Computed values

Fe3RhAl4 (space group I4/mmm) / r2SCAN / density 6.17 g cm⁻³ / decomposition energy ΔE_d (compound minus competing phases) 61 meV per atom / E_coh per atom 4.64 eV per atom / total density of states (TDOS) at E_F 0.47 per eV per atom
O6RuTi2 (space group Pbcn) / r2SCAN / density 5.22 g cm⁻³ / decomposition energy ΔE_d (compound minus competing phases) 67 meV per atom / E_coh per atom 6.18 eV per atom
C3Nb3Sb (space group I4/mmm) / r2SCAN / density 7.34 g cm⁻³ / decomposition energy ΔE_d (compound minus competing phases) 47 meV per atom / E_coh per atom 6.89 eV per atom / total density of states (TDOS) at E_F 0.33 per eV per atom
Mo3NaSe3 (space group P6_3/m) / r2SCAN+rVV10 / density 6.28 g cm⁻³ / decomposition energy ΔE_d (compound minus competing phases) -29 meV per atom / E_coh per atom 4.63 eV per atom
PdPt7 (space group Fm-3m), NM calculation / r2SCAN / density 20.08 g cm⁻³ / E_coh per atom 5.50 eV per atom / total density of states (TDOS) at E_F 1.894 per eV per atom
Lu2MnO4 (space group Pbca) / r2SCAN+U / density 9.04 g cm⁻³
Pt2Se6SnV (space group Pnnm) / r2SCAN+rVV10 / density 7.82 g cm⁻³ / decomposition energy ΔE_d (compound minus competing phases) 62 meV per atom / E_coh per atom 4.25 eV per atom / total density of states (TDOS) at E_F 0.22 per eV per atom
NdTe3Ti (space group Pnma) / r2SCAN+rVV10 / density 6.62 g cm⁻³ / decomposition energy ΔE_d (compound minus competing phases) 41 meV per atom / total density of states (TDOS) at E_F 0.08 per eV per atom